{"compound": "W(110)-(2×1)-O (0.5 ML, threefold hollow sites)", "system": "reaction MoCl5 → MoCl4* + Cl* at a full inhibitor layer of (dimethylamino)trimethylsilane (bound by SiMe3(NMe2) → SiC3H9* + C2H6N*; 1.2 per nm²), 1.70 nm² periodic slab, gas held at 10 Pa", "method": "transition-state theory on rev-vdW-DF2//r2SCAN+rVV10", "remark": "not checked against measurements; with estimated vibrations", "log10 of the forward rate per site in s⁻¹ at 400 °C, ignoring the reverse reaction": 4.1}
{"compound": "Mo(110)-(2×1)-O (0.5 ML, threefold hollow sites)", "system": "reaction MoCl5 → MoCl4* + Cl* at a full inhibitor layer of aniline (bound by aniline → C6H6N* + ½ H2; 3.9 per nm²), less one molecule per cell,, 1.82 nm² periodic slab, gas held at 10 Pa", "method": "transition-state theory on rev-vdW-DF2//r2SCAN+rVV10", "remark": "not checked against measurements; the adsorbed precursor is ionized, so this holds only at about one per cell; with estimated vibrations", "log10 of the forward rate per site in s⁻¹ at 400 °C, ignoring the reverse reaction": 4.1}
{"compound": "bare amorphous HfO2", "system": "reaction Hf(MeCp)2Me(OMe) → Hf(MeCp)2(OMe)* + Me* (Hf(MeCp)2Me(OMe) = methoxo(methyl)bis(methylcyclopentadienyl)hafnium), 1.19 nm² cell, gas at 10 Pa", "method": "transition-state theory on ωB97M-V//r2SCAN+rVV10", "remark": "r2SCAN+rVV10 missed its lab check on sticking probabilities; crowded by its periodic images; no saddle was found; one patch of a glass that a learned potential made; the adsorbed molecule has a nearly broken bond", "log10 of the forward rate per site in s⁻¹ at 250 °C, ignoring the reverse reaction": 4.1}